Simulation summary

crystal; symmetry; system; theory; transition level above valence band (+2/0) [eV]; transition level below conduction band (+2/0) [eV]; transition level above valence band (0/-1) [eV]; transition level below conduction band (0/-1) [eV]; transition level above valence band (-1/-2) [eV]; transition level below conduction band (-1/-2) [eV]
Si5O(PO4)6; R-3; C on O's site, site 18f at 0.08 0.87 0.14; HSE; 2.78; 5.06; 4.53; 3.31; 4.59; 3.25